HSE06 on r2SCAN geometries run on amorphous InGaZnO4 of low density (5.53 g/cm³), Zn atom (bonded to 4 O; 3.28 Å from the defect) at an O vacancy (charge 0; the missing O was bonded to 3 In and 1 Ga; nearest metals In at 1.7 Å, Ga at 1.8 Å, In at 2.4 Å, In at 2.6 Å and Zn at 3.3 Å) (remark: such values missed their lab check; a learned potential made the glass; the sign means little, as η is near 1) finished: quadrupole coupling C_Q of ⁶⁷Zn = -25.1 MHz
HSE06 hybrid DFT run on diamond-cubic germanium (Fd-3m), Ga(Ge) defect, lowest-energy structure taken separately for each charge finished: change in formation energy at a hydrostatic volume change of -1.5% (charge -1, Fermi level at the valence band top) = 8 meV, change in formation energy at a hydrostatic volume change of +1.5% (charge -1, Fermi level at the valence band top) = -9 meV, change in formation energy at -2% biaxial strain in the (001) plane (charge -1, Fermi level at the valence band top) = -90 meV, change in formation energy at +2% biaxial strain in the (001) plane (charge -1, Fermi level at the valence band top) = -195 meV, change in formation energy at -1% strain under uniaxial stress along [110] (charge -1, Fermi level at the valence band top) = -65 meV, change in formation energy at +1% strain under uniaxial stress along [110] (charge -1, Fermi level at the valence band top) = -47 meV